When Hf in P63/mmc (in tension along [10-10], other stresses relaxed) is calculated with r²SCAN (remark: past the first instability in r2SCAN), the minimum Hf–Hf distance at maximum stress among atoms that are neighbors in the unstrained crystal is 3.05 angstrom and the maximum Hf-Hf distance at maximum stress among pairs that are neighbors at zero strain is 3.72 angstrom.